{"compound": "low-density non-crystalline InGaZnO4 (mass density 4.75 g/cm³)", "system": "In atom (neighbours O at 2.06, 2.10, 2.11, 2.15 and 2.41 Å; nearest metal In at 3.09 Å; 2.15 Å from the defect) at an O vacancy (charge +1; the missing O was bonded to 3 In; nearest metals In at 2.1 Å, In at 2.3 Å, In at 2.5 Å, Ga at 3.2 Å and Zn at 3.6 Å)", "method": "HSE06 on r2SCAN geometries", "remark": "a learned potential made the glass; it may ionize in a larger cell; this form is never the stable one in HSE06", "s-orbital spin population in the atom's PAW sphere [electrons]": 0.030, "p-projected spin density integrated over the atomic PAW sphere [electrons]": 0.011, "d-projected spin population within the atomic PAW sphere [electrons]": 0.003}